Calculated properties

B3LYP run on chalcopyrite CdGeP2 in I-42d finished: static dielectric constant ε_0 = 13.0; vs observed: static permittivity = 12.02 (chalcopyrite)
r²SCAN+D3, with HSE06's ε∞ run on green phase BaSm2CuO5 finished: static dielectric constant ε_0 = 18.2; vs observed: static permittivity = 19.6 (ceramic, at 11.36 GHz)
HSE06 run on orthorhombic BaSO4 in Pnma, No. 62 finished: static dielectric constant ε_0 = 14.0; vs observed: static permittivity = 7.7 (barite, single crystal, principal axis 3)
PBEsol run on Be2SiO4 in R-3 finished: static dielectric constant ε_0 = 6.2; vs observed: static permittivity = 6.21 (phenakite)